- ScI3 (#167): G0W0 with spin-orbit coupling calculated band gap 2.9 eV
- β-As2Te3 (R-3m): r2SCAN+rVV10 calculated band gap 0.3 eV; vs experiment: As2Te3 (amorphous): optical gap 0.82 eV (298 K, Tauc gap)
- MgGe4Se2 (#166): r2SCAN+rVV10 calculated band gap 0.3 eV
- ZrSn3O8 (Pmn21): DD-r2SCANH with spin-orbit coupling calculated band gap 4.2 eV
- Lu2BeO4 (#62): TASK calculated band gap 5.9 eV
- Hf3Ti2TaN6 (#12): r2SCAN meta-GGA calculated band gap 0.0 eV
- Bi2Ta3V3S12 (#38): HSE06 hybrid DFT calculated band gap 0.2 eV
- SiBC2 (#216): HSE06 hybrid DFT calculated band gap 2.9 eV
- RbTaS2 (#194): HSE06 hybrid DFT calculated band gap 1.1 eV
- Si2B2O7 (#31): r2SCAN meta-GGA calculated band gap 7.0 eV
- MgSnVO3F3 (#29): HSE06 hybrid DFT calculated band gap 2.9 eV
- ScAl2N3 (#36): HSE06 hybrid DFT calculated band gap 4.2 eV
- LuMn4CuBe9As10 (#8): HSE06 hybrid DFT calculated band gap 0.7 eV
- CrN (#194): HSE06 hybrid DFT calculated band gap 2.5 eV
- ordered Hg0.5Zn0.5Se (#33): HSE06 hybrid DFT calculated band gap 1.0 eV
- NaTaO2 (#187): HSE06 hybrid DFT calculated band gap 2.0 eV